| compound | space group | theory | result |
|---|---|---|---|
| Ga3BO6 | Pnma | r2SCAN | electron band mass 0.34 m_e |
| GeOS | Cmc2₁ | r2SCAN+rVV10 | energy relative to competing phases 67 meV per atom |